{"formula": "Na3Sc2NpSe6", "sg": "C2/m", "xc": "r²SCAN shifted to the HSE06 gap", "static index of refraction (electronic only)": 2.48, "electronic dielectric constant": 6.15, "RI at 589 nm": 2.97, "Δn(λ → ∞)": 0.303, "birefringence value (Δn) at λ = 589 nm": 0.896, "direct optical absorption onset E_onset at 1 μm⁻¹ [eV]": 1.90}